C10H14Cl2N10O (P2/c) by r2SCAN+rVV10 shifted to the HSE06 gap → refractive index at 589 nm in a direction 18° from the a axis 1.71, b-axis refractive index at 589 nm 1.77, principal index of refraction at λ = 589 nm with vibration direction 40° from c 2.03
KPd2P2 (C2/m) by DFT-r2SCAN → ħω_p (intraband, unscreened) 3.46 eV, minimum unscreened ħω_p over polarizations 0.51 eV, lowest plasmon energy 13.86 eV, onset of interband transitions 0.69 eV, percentage of solar radiation absorbed by an opaque slab 63 %, light transmittance τ_v of a 10 nm layer 34 %
Mg3BeAl8O16 (P63mc) by DFT-r2SCAN → electron effective mass 0.41 m_e
Sr2Rh4PtSn3 (P-4m2) by DFT-r2SCAN → reflectivity for light of wavelength 450 nm 48 %, reflectivity for light of wavelength 550 nm 52 %, reflectivity for light of wavelength 633 nm 54 %, reflectivity for light of wavelength 650 nm 55 %
Ac1 K2 Se4 Y1 (P2/m, No. 10) by r2SCAN+rVV10 → convex hull distance ΔE_hull 23 meV per atom, crystal binding energy relative to isolated atoms 4.66 eV per atom, crystallographic density D_x 4.71 g/cm³, formation energy with SOC -2.053 eV per atom
Ge1 Ni2 P1 Sr1 (I4mm, No. 107) by DFT-r2SCAN → plasma frequency 4.82 eV, root mean square (RMS) electron velocity on the Fermi surface 5.14 ×10⁵ m/s, ρ_0λ product 11.4 ×10⁻¹⁶ Ω m², smallest intraband plasma frequency 4.70 eV, largest principal value of ω_p 4.88 eV, resistivity–mean free path product along the best axis 10.2 ×10⁻¹⁶ Ω m²
Au2 La2 Sb1 (P4/mbm, No. 127) by r2SCAN+rVV10 → volume 26.4 Å3/atom
As1 F1 Sr1 Ti1 (P4/nmm, No. 129) by DFT-r2SCAN → formation energy -2.27 eV per atom
In1 N1 Y2 Zr1 (P4/mmm, No. 123) by DFT-r2SCAN → resistivity × MFP, worst axis 23.0 ×10⁻¹⁶ Ω m²
Ni1 Pt1 Se4 (P2/m, No. 10) by r2SCAN+rVV10 → partial DOS of Ni 3d states at E_F per eV and Ni atom 0.44, partial DOS of Pt 5d states at E_F per eV and Pt atom 0.14, partial DOS of Se 4p states at E_F per eV and Se atom 0.31
Cs5H3Br2 (C2/m) by r2SCAN+rVV10 → convex hull distance ΔE_hull 34 meV per atom, crystal binding energy relative to isolated atoms 2.36 eV per atom, crystallographic density D_x 3.64 g/cm³
Ir3 Si1 (I4/mcm, No. 140) by DFT-r2SCAN → average QTAIM atomic volume of Ir 15.8 Å^3, average QTAIM atomic volume of Si 7.4 Å^3
C14H22O4 (P21, No. 4) by r2SCAN+rVV10 shifted to the HSE06 gap → RI at 589 nm (close to the ab-plane normal) 1.60, b-axis refractive index at 589 nm 1.62, refractive index at 589 nm in a direction 4° from the a axis 1.62
ordered AgIn0.5Ga0.5 (R3m, No. 160) by DFT-r2SCAN → resistivity × MFP, worst axis 11.5 ×10⁻¹⁶ Ω m²
ordered ZrTiGe0.5Si0.5 (P4mm, No. 99) by DFT-r2SCAN → formation energy -0.83 eV per atom
C1 Te5 Zr4 (C2/m, No. 12) by r2SCAN+rVV10 → elastic stiffness C46 0.1 GPa